DFT results

With PBEsol, we obtain for B at the Σ5 (001) twist grain boundary in fcc Rh (solute concentration at the boundary of 1 atom/0.72 nm²) (remark: the same calculation in r2SCAN missed its lab check) a segregation energy at the most stable site, relative to an interstitial site in bulk Rh (negative = favorable segregation) of -1.10 eV.